DFT results

NbO$_{5}$V (space group Pnma, no. 62) by DFT-HSE06 -> theoretical minimum direct band gap 3.32 eV, theoretical E$_{gap}$ with SO coupling 3.26 eV
CsNa$_{2}$PS$_{4}$ (space group I$\bar{4}$2m, no. 121) by DFT-HSE06 -> theoretical minimum direct band gap 3.79 eV, theoretical E$_{gap}$ with SO coupling 3.78 eV
Ba$_{2}$Cu$_{3}$FO$_{6}$Y (space group Pmmm, no. 47) by DFT-HSE06 -> theoretical minimum direct band gap 2.62 eV
NiO$_{6}$PoSr$_{2}$ (space group C2/m, no. 12) by DFT-HSE06 -> theoretical minimum direct band gap 1.37 eV, theoretical E$_{gap}$ with SO coupling 1.39 eV